At the r2SCAN meta-GGA level, YMgAgPo<sub>3</sub> [R3m, #160] shows a theoretical band gap of 1.30 eV.
At the r2SCAN meta-GGA level, the CaHf<sub>2</sub>N<sub>3</sub> (10-1) surface [C2/m, #12] shows a surface energy of 1.30 J/m2.